formula  space group  case  method  result
cubic Ta3TiMn8Ga4  Pm-3m  -  PET-OMat-S (machine-learned potential)  longitudinal speed of sound in a polycrystal 5.623 km/s; transverse speed of sound in a polycrystal 3.176 km/s; elastic Debye temperature 444.2 K
Cd3Be2S3Te2  I-4m2  -  DFT-PBEsol  shear modulus (Hill average) 23.24 GPa; Young's modulus (Hill average) 61.80 GPa; elastic constant C11 94.72 GPa; elastic constant C12 31.83 GPa; elastic constant C13 50.91 GPa
titanium trichloride (TiCl3)  -  sheet  WC  magnetic moment 0.25 μB per atom
hexagonal ZrIrSb  P-62m  -  DFT-HSE06  formation energy -0.86 eV per atom